compound, system, theory, remark, ¹⁷O quadrupolar coupling constant C_Q [MHz], quadrupolar asymmetry parameter ηQ
amorphous InGaZnO4 (cooled at 270 K/ps), "O atom (bonded to 1 In, 1 Ga and 1 Zn; 3.24 Å from the defect) at interstitial H (charge -1; as H on metal; nearest metals Zn at 1.7 Å, In at 2.0 Å, Zn at 2.1 Å, Ga at 2.7 Å and Ga at 3.4 Å)", r²SCAN, such values missed their lab check; a learned potential made the glass; usually not the lowest form at this charge, 4.88, 0.58